Computed values

compound  system  method  remark  activation barrier (from the adsorbed state) [eV]
bare TiN(100) surface  reaction Ru(tmm)(CO)3 → Ru(tmm)(CO)2* + CO* (Ru(tmm)(CO)3 = tricarbonyl(trimethylenemethane)ruthenium) at a full inhibitor layer of octylphosphonic acid (bound by OctPO3H2 → PC8H18O3* + ½ H2; 5.0 per nm²), less one molecule per cell,, 1.78 nm² cell  rev-vdW-DF2//r2SCAN+rVV10  not checked against measurements; from a constrained structure, not a true saddle; its electronic state is in doubt  3.72